First-principles data

DFT (r2SCAN) run on β-GaS (space group P63/mmc), temperature: 300, carriers: holes, doping: 19 finished: AMSET-calculated p-type mobility at 300 K along the axis with the second-highest mobility = 16 cm²/(V s), relative contribution of polar optical phonons to hole scattering in the pure crystal at 300 K = 77 %, Fröhlich scattering rate for holes in the pristine material at 300 K = 37.3 per ps, hole mobility at p = 10¹⁹ cm⁻³ and 300 K (AMSET) = 38 cm²/(V s), p-type conductivity at p = 10¹⁹ cm⁻³ and 300 K (AMSET) = 60 S/cm, (S²σ)_max for hole doping along the highest-PF axis (AMSET, T = 300 K) = 21.2 μW/(cm K²)
DFT (r2SCAN) run on cobalt palladium arsenide (CoPdAs4) (space group P21/c) finished: electrical resistivity of a square nanowire 8 nm wide at 300 K (r2SCAN) = 86.1 uOhm cm
G0W0 with spin-orbit coupling run on tantalum niobium oxide (TaNbO4) (space group P21) finished: theoretical band gap = 0.92 eV
DFT (r2SCAN) run on La2IrCu intermetallic (space group P21/m) finished: volume = 24.5 A^3/atom
hybrid DFT (HSE06) run on thorium tin oxide (ThSn2O6) (space group C2/m) finished: κ_lat (a axis, 300 K, HSE06 BTE) = 7.48 W m⁻¹ K⁻¹, phononic thermal conductivity κ_ph parallel to the crystallographic b axis at 300 K from the BTE at the HSE06 level = 11.27 W m⁻¹ K⁻¹, lattice thermal conductivity along the c axis at 300 K (BTE, HSE06) = 8.20 W m⁻¹ K⁻¹, phonon mean free path at 50% cumulative lattice thermal conductivity at 300 K (BTE, HSE06) = 76.4 nm, direction-averaged LTC in the isotopically pure limit at 300 K (phonon BTE at the HSE06 level) = 9.19 W m⁻¹ K⁻¹, 4-phonon scattering normalised by total scattering for heat-transporting modes at 300 K (phonon Boltzmann equation, HSE06 hybrid DFT) = 8.7 %
DFT (r2SCAN) run on palladium germanide (Pd4Ge) (space group P-421c) finished: volume = 15.4 A^3/atom
r²SCAN+rVV10 run on TaIr5 intermetallic (space group P4/mmm) finished: modulus of rigidity (G) = 225 GPa, Young's modulus of elasticity = 561 GPa
DFT (PBEsol) run on orthorhombic Cr2B finished: magnetization M = 0.00 μB per atom
DFT (r2SCAN) run on Ta2Fe3Ga (space group P63/mmc) finished: ρ = 12.14 g/cm^3, E_compound − E_competing phases = -37 meV atom⁻¹, E_coh per atom = 5.67 eV/atom, density of states at the Fermi energy = 0.69 per eV per atom
r²SCANh, of the electrons alone, at long wavelengths run on ZnSiO3 (space group Pbca) finished: birefringence = 0.033, index of refraction = 1.721 [measured: ZnSiO3 (amorphous): refractive index = 1.65 (at 589 nm)]
vdW-DF-cx run on Sr2PtGa intermetallic (space group Amm2) finished: magnetization M = 0.00 μB per atom
r²SCAN0 run on Ba4PtO6 (space group R-3c) finished: static dielectric constant = 16.1